GW (G₀W₀@PBE) run on Mg2TiGeO6 (space group R3) finished: calculated bandgap = 5.64 eV